Crystal	Symmetry	System	Method	Remark	Result
Hf₂CSe MAX phase	-	-	r2SCAN+SOC	-	N(E) within ~0.4 eV of EF 0.198 states/eV per atom
Ta4Nb2Mo	Cmmm	-	DFT (PBEsol)	-	N(E) within ~0.4 eV of EF 0.945 states/eV per atom; GH 49.49 GPa; isotropic Young's modulus in the Voigt–Reuss–Hill (VRH) scheme 137.3 GPa; maximum zone-centre phonon frequency ω_max of the modelled cell 319.9 cm-1; mixing energy relative to Ta₄Nb₃ and Ta₄Mo₃ in the P6/mmm structure -5.342 meV per atom; Poisson's ratio (Hill) 0.388
NbS	P3m1, no. 156	-	r2SCAN meta-GGA	-	N(E) within ~0.4 eV of EF 0.573 states/eV per atom
Co₆MgP₄	P-6m2, no. 187	-	r2SCAN-L	-	N(E) within ~0.4 eV of EF 0.582 states/eV per atom
Ta3NbW2Ru2	Pmm2	neutral Ta vacancy (site 2 of 3), 32-atom cell	r2SCAN meta-GGA	-	N(E) within ~0.4 eV of EF 0.546 states/eV per atom
hexagonal close-packed Al	-	substitutional Li dopant, 6.25% Li	DFT (PBEsol)	-	N(E) within ~0.4 eV of EF 0.433 states/eV per atom
MnRhAsO	P4/nmm	neutral N interstitial, 32-atom cell	HSE06 hybrid DFT	-	N(E) within ~0.4 eV of EF 0.141 states/eV per atom; spin polarization ratio near the Fermi energy 15.05 %; total spin magnetic moment of the cell 2.162 Bohr magnetons; maximum spin magnetic moment on a single atom 4.227 Bohr magnetons
NiTi₃Ge₂Si₂	Pm, no. 6	Ni-site Mn, 1 in 4	DFT-LDA	-	N(E) within ~0.4 eV of EF 0.642 states/eV per atom; spin polarization ratio near the Fermi energy 0.75 %; total spin magnetic moment of the cell 2.303 Bohr magnetons; maximum spin magnetic moment on a single atom 2.409 Bohr magnetons
Ag₄Ti	C2/m, no. 12	-	r2SCAN+SOC	-	N(E) within ~0.4 eV of EF 0.707 states/eV per atom
Au₁₀CaBa	Pmmm, no. 47	neutral vacant Au site (site 2 of 5), 24-atom cell	r2SCAN+D3(BJ)+SOC	-	N(E) within ~0.4 eV of EF 0.345 states/eV per atom
MoNb₃N₄	Amm2, no. 38	N-site C (next to 1 Mo and 5 Nb), 25% C	MS2	-	N(E) within ~0.4 eV of EF 0.152 states/eV per atom
CuZr₆Te₂	P31m, no. 157	Te-site Se, 1 in 12	DFT (PBEsol)	-	N(E) within ~0.4 eV of EF 0.705 states/eV per atom
PtY₂Si₃	P6/mmm, no. 191	-	TM	-	N(E) within ~0.4 eV of EF 0.337 states/eV per atom
B2 AlCo	-	-	DFT-LDA	-	N(E) within ~0.4 eV of EF 0.502 states/eV per atom
CoZnSb	F-43m	neutral Co vacancy, 24-atom cell	DFT-LDA	-	N(E) within ~0.4 eV of EF 0.727 states/eV per atom
Mo₅Hf₅Ge₆	P321, no. 150	Ge-site Al (next to 2 Ge, 5 Hf and 4 Mo), 1 in 12	DFT (PBEsol)	doubtful: the average over energy may be far from the value at the Fermi level itself, and can even change the other way	N(E) within ~0.4 eV of EF 0.664 states/eV per atom